formula	space group	system	theory	remark	result
reaction Al(CH3CH(CH2)CH3)(MeCp)* → Al(CH3CH(CH2)CH3)* + (MeCp)* on Al/Sc-terminated Al3Sc(111)	-	-	RPBE//rev-vdW-DF2	no saddle, as the path falls straight to the products	Ea along the proposed path (from the adsorbed reactant) 0.21 eV
β-Si3N4(0001) (NH2: 6.0/nm², NH: 6.0/nm²)	-	reaction N-Zr(C5H5)(NMe2)2* + N2H4 → N-Zr(C5H5)(NMe2)(NHNH2)* + HNMe2 (co-reactant's ligand exchange; following N-H* + ZrCp(NMe2)3 → N-Zr(C5H5)(NMe2)2* + HNMe2; the grafted Zr is bonded to one NH of the surface), simulation cell of area 1.50 nm²	transition-state theory on rev-vdW-DF2//r²SCAN+rVV10	r2SCAN+rVV10 missed its lab check on barriers	log10 of the rate constant (s⁻¹) for reaction from the adsorbed state at 300 °C 5.7; log10 of the rate constant (s⁻¹) for reaction from the adsorbed state at 400 °C 6.6
initially bare Si(111), with adatoms and rest atoms (2×2), after adsorbing 5.2 F per nm²	-	removal of one surface atom as SiF2(g), 1.53 nm² cell	rev-vdW-DF2//r²SCAN+rVV10	not checked against measurements; a rebuilt layer, which a real surface needn't reach; an upper bound	removal energy at the easiest site found, with any ligands taken from the surface 2.43 eV
CH2OH adsorbed on Ru(0001) precovered with 2.0 CH2CHCHCH2 per nm²	-	1.02 nm² cell	r²SCAN+rVV10//rev-vdW-DF2	the same calculation in rev-vdW-DF2 missed its lab check on clean surfaces	formation energy referenced to gas-phase CH4, H2O and H2 0.96 eV; weakening of adsorption relative to the clean surface (positive if weaker) 0.22 eV
monoclinic zirconia	P21/c	carbon–germanium defect pair (CO–GeZr), charge +2, at a 3-fold site of O, C1 symmetry, local vibrational mode: the 2nd highest of 2	DFT-r2SCAN	its lab check passed, but had no case like this	harm. freq. 1344 cm-1; ω_harm (¹²C → ¹³C at the defect's C) 1312 cm-1; harmonic frequency ω with an O atom 1.29 Å away from the defect's C labeled as ¹⁸O instead of ¹⁶O 1323 cm-1
PtSSe on ZrS2 with the S plane at the interface (S-Pt-Se upward), AbC AbC stacking	-	stacking written from the bottom layer up, anion sites capitalized, lattice mismatch fully accommodated by strain	optB86b-vdW	not checked against measurements	electrostatic potential step Δφ across the slab (vacuum above minus below) 612.4 mV; rigid-layer shear mode frequency 23.4 cm-1; rigid-layer breathing mode frequency 35.4 cm-1
O2 adsorbed on 4H-SiC(000-1), with one H on each top C atom	-	coverage 1.02 per nm², intact	HSE06-D3//r²SCAN+rVV10	not checked against measurements; the gap nearly closes, so it's sensitive to the cell and method; at best metastable, as a reacted form is lower in r2SCAN+rVV10	E_ads (negative for stable adsorption) -0.09 eV
SiH3N(CH3)2/Si-terminated TaSi2(10-12) with an I precoverage of 6.5 nm⁻²	-	A = 1.53 nm²	rev-vdW-DF2	this method missed its lab check on clean surfaces; the surface itself rearranges; an adsorbed state may be short-lived; it may split as it lands; the search may have missed a lower arrangement of the layer	adsorption energy (negative values indicate binding) -0.44 eV
monoclinic hafnium oxide	-	niobium–sulfur defect pair (NbHf–SO), charge -1, spin 1, on the O site with 3 Hf at a mean 2.08 Å, about C1 symmetry, nucleus: S with 1 Nb at 2.34 Å, 3 Hf at 2.37 to 3.06 Å and 1 O at 2.69 Å, part of the defect, 2.34 Å from the atom with the most spin	DFT-HSE06	the isotropic part lacks core polarization	isotropic hyperfine parameter a for ³³S -5.70 MHz; b(³³S) [A∥ = a + 2b] -0.77 MHz
heterobilayer of SnSSe over HfSe2, stacked AbC BaC, with atomic planes Se, Sn, S from the bottom up in the upper layer	-	stacking written from the bottom layer up, anion sites capitalized, lattice mismatch fully accommodated by strain	rev-vdW-DF2	not checked against measurements	electrostatic potential step Δφ across the slab (vacuum above minus below) -404.6 mV; rigid-layer shear mode frequency 11.6 cm-1; rigid-layer breathing mode frequency 28.3 cm-1
α-cristobalite SiO2(101) with 4.9 single silanols per nm²	-	etch step (*O)ZrF3 + HF(g) → *OH + ZrF4(g) (HF breaking the last Zr-O back bond; once the site has reacted with 2 HF; Zr in place of the reacting Si atom; the site also has a dative bond to *OH), 1.63 nm² cell	HSE06-D3(BJ)//r²SCAN+rVV10 with a ωB97M-V cluster correction	not checked against measurements	reactant adsorption energy (negative if bound) -0.53 eV; relative energy of the separated products (separated reactants = 0) 1.08 eV; final-state energy relative to the separated reactants (products still adsorbed) -0.70 eV; energy required to desorb the volatile reaction product 1.78 eV
copper	Fm-3m	solute element Co at the (111)-oriented free surface, unreconstructed stepped (332) surface, 11.7 Å wide terraces, close-packed B steps with triangular microfacets, one first-layer Cu at the terrace center replaced by Co every 7.6 Å parallel to the step	RPBE on rescaled PBEsol geometries	-	local magnetic moment on Co 1.6 μ_B